Calculated properties

| Compound | Space group | System | Theory | Electronic density of states near the Fermi level (within about 0.4 eV) [states/eV per atom] |
|---|---|---|---|---|
| SnIn2GeP4 | Fmm2 | neutral In-on-Sn antisite, 32-atom cell | SOGGA | 0.180 |